Simulation summary

formula & case & method & average H–Al bond length over 2 bonds to the defect H [angstrom] & net spin magnetic moment [Bohr magnetons] \\
\hline
theta-Al$_2$O$_3$ & Ga substitutional on Al paired with the H interstitial, charge state -1, C1 symmetry & r²SCAN & 1.611 & 0 \\